Q: What does rev-vdW-DF2 give for In3SbTe2 [Immm] (at 2 GPa)?
A: The mean density of states in a window of roughly ±0.2 eV centred on E_F is 0.296 states/eV per atom.

Q: What does HSEsol give for CaNiCu [Imma]?
A: The mean density of states in a window of roughly ±0.2 eV centred on E_F is 0.247 states/eV per atom.

Q: What does r²SCAN+SOC give for tetragonal Ni5SnSb [P4/mmm, #123] (at the lattice parameters of Pt5SnSb)?
A: The mean density of states in a window of roughly ±0.2 eV centred on E_F is 0.750 states/eV per atom.

Task: estimate the OFR2 result for Fe6ZnGe [P4/mmm] (-1.6% biaxial strain in the (001) plane).
Answer: mean density of states in a window of roughly ±0.2 eV centred on E_F 0.450 states/eV per atom, spin polarisation of the electronic states near the Fermi level -45.83 % and largest atomic spin magnetic moment 2.502 μB

Task: estimate the DFT (r2SCAN) result for TiMoCu [P4/nmm].
Answer: mean density of states in a window of roughly ±0.2 eV centred on E_F 0.484 states/eV per atom

Task: estimate the DFT (LDA) result for PtBiTe [Pmn21].
Answer: mean density of states in a window of roughly ±0.2 eV centred on E_F 0.522 states/eV per atom

Q: What does DFT (LDA) give for tetragonal LuTa2Ge2 [I4/mmm, #139]?
A: The mean density of states in a window of roughly ±0.2 eV centred on E_F is 0.283 states/eV per atom.

Task: estimate the mBEEF result for La2CuSi [Pmm2].
Answer: mean density of states in a window of roughly ±0.2 eV centred on E_F 0.658 states/eV per atom and ⟨v_F⟩ 2.577 10⁵ m/s

Q: What does DFT-PBEsol give for WC-type MoP (under biaxial strain of +2% in the (11-20) plane, other dimensions fixed)?
A: The mean density of states in a window of roughly ±0.2 eV centred on E_F is 0.408 states/eV per atom, the ⟨v_F⟩ is 6.017 10⁵ m/s, the Drude plasma energy ħω_p averaged over directions is 5.370 eV, the direction-averaged ρλ is 11.32 10⁻¹⁶ Ω m², the strain energy is 20.41 meV atom⁻¹ and the mean biaxial stress (tension positive) is 11.05 GPa.

Task: estimate the WC result for tetragonal Mg2Ti3Ag [P4/mmm, #123].
Answer: mean density of states in a window of roughly ±0.2 eV centred on E_F 1.047 states/eV per atom, spin polarisation of the electronic states near the Fermi level 3.23 % and largest atomic spin magnetic moment 0.757 μB

Task: estimate the DFT (r2SCAN) result for trigonal TiNbSnC [P-3m1, #164].
Answer: mean density of states in a window of roughly ±0.2 eV centred on E_F 0.456 states/eV per atom

Q: What does DFT-PBEsol give for tetragonal SrAlPd2Ga [I-4m2, #119]?
A: The mean density of states in a window of roughly ±0.2 eV centred on E_F is 0.499 states/eV per atom, the Drude plasma energy ħω_p averaged over directions is 5.958 eV, the ω_p (basal plane) is 6.708 eV, the direction-averaged ρλ is 10.66 10⁻¹⁶ Ω m² and the (ρλ)_ab is 8.385 10⁻¹⁶ Ω m².

Task: estimate the r²SCAN+SOC result for InGa3P2Sb2 [Pm] (-3% uniaxial strain along [100]).
Answer: mean density of states in a window of roughly ±0.2 eV centred on E_F 0.032 states/eV per atom, strain energy 9.235 meV atom⁻¹ and tension-positive uniaxial stress -3.914 GPa

Q: What does rSCAN give for Ca3PtAl3Sn2 [P-62m] (remark: doubtful: the average over energy may be far from the value at the Fermi level itself, and can even change the other way)?
A: The mean density of states in a window of roughly ±0.2 eV centred on E_F is 0.355 states/eV per atom.

Task: estimate the DFT (r2SCAN) result for orthorhombic Cu2GeSTe2 [Imm2, #44] (uniaxial [001] strain of +3%).
Answer: mean density of states in a window of roughly ±0.2 eV centred on E_F 0.259 states/eV per atom, strain energy 2.431 meV atom⁻¹ and tension-positive uniaxial stress 1.144 GPa

Task: estimate the HSE12s result for orthorhombic Sc2TiS4 [Cmmm, #65] (remark: doubtful: a missing or small moment may come from starting with too little spin, or none).
Answer: mean density of states in a window of roughly ±0.2 eV centred on E_F 0.330 states/eV per atom